Calculated properties

r2SCAN+U predicts that O₁₅V₇ [#12] has a volume of 11.8 Å³/atom.
r2SCAN+rVV10 predicts that AsBeK [#194] has a theoretical density of 3.05 g/cc and a cohesive energy of the solid of 3.16 eV/atom.
r2SCAN+U gives Ca₂CoO₇Zr₂ [#15] a volume of 14.4 Å³/atom.
PBE predicts that CuTa₂O₆ (copper(II) tantalate) [#71] has a rigidity modulus of 102 GPa and a modulus of elasticity in tension of 258 GPa.